Ag2B (space group P63/mmc) by r2SCAN -> lowest optical-branch frequency at the BZ center (negative for an imaginary mode) 58.18 cm-1
monoclinic As2Se3 (space group P2_1/c), -3% [001] uniaxial strain, lateral dimensions fixed by HSE06+D3(BJ) -> lowest optical-branch frequency at the BZ center (negative for an imaginary mode) 25.78 cm-1
ZrMo2O8 (space group Pmn2_1) by r2SCAN -> lowest optical-branch frequency at the BZ center (negative for an imaginary mode) 31.43 cm-1, average ε∞ 3.462, long-wavelength refractive index n∞ averaged over polarisation directions 1.861
ScZn2 (space group P6/mmm), -2% biaxial strain in the (0001) plane by r2SCAN -> lowest optical-branch frequency at the BZ center (negative for an imaginary mode) 119.0 cm-1
BaSrZnMoO6 (space group F-43m) by PBEsol -> lowest optical-branch frequency at the BZ center (negative for an imaginary mode) -95.14 cm-1, average ε∞ 5.354, long-wavelength refractive index n∞ averaged over polarisation directions 2.314, extraordinary minus ordinary refractive index 0.000
Ga5P4Sb (space group Imm2), (100)-plane biaxial strain: +0.5% by PET-MAD-S 1.6 (machine-learned potential) -> lowest optical-branch frequency at the BZ center (negative for an imaginary mode) 63.38 cm-1
PbZn3Se3Te (space group Pmm2) by HISS -> lowest optical-branch frequency at the BZ center (negative for an imaginary mode) 11.23 cm-1
CdHg2Zn2Se5 (space group R3m), +2.4% biaxial strain in the (0001) plane by Stillinger-Weber (force field) -> lowest optical-branch frequency at the BZ center (negative for an imaginary mode) 29.17 cm-1
LiMgIrSn (space group F-43m) by PBEsol -> lowest optical-branch frequency at the BZ center (negative for an imaginary mode) 135.6 cm-1, electron-phonon mass enhancement parameter λ 0.376, electron mean free path λ (300 K) 10.36 nm
Ti2ZrNi4Sb4 (space group I-42m), +3% shear strain between [100] and [001] by HSE06 -> lowest optical-branch frequency at the BZ center (negative for an imaginary mode) 102.7 cm-1
PbGeP2 (space group I-42d), in the CdGeP2 lattice by r2SCAN -> lowest optical-branch frequency at the BZ center (negative for an imaginary mode) -108.4 cm-1
Y2RuCo3 (space group R-3m) by MACE-MPA-0 (machine-learned potential) -> lowest optical-branch frequency at the BZ center (negative for an imaginary mode) 63.81 cm-1
Sr2In2O5 (space group P4/mmm) by PBEsol -> lowest optical-branch frequency at the BZ center (negative for an imaginary mode) -96.71 cm-1
ZrCuIn (space group F-43m) by HSE06 -> lowest optical-branch frequency at the BZ center (negative for an imaginary mode) 174.5 cm-1
LuMoO4Br (space group P-1), -0.8% uniaxial strain along [001] by PBEsol -> lowest optical-branch frequency at the BZ center (negative for an imaginary mode) 43.87 cm-1
In3AlSbAs3 (space group Pmm2) by HSE06 -> lowest optical-branch frequency at the BZ center (negative for an imaginary mode) 53.44 cm-1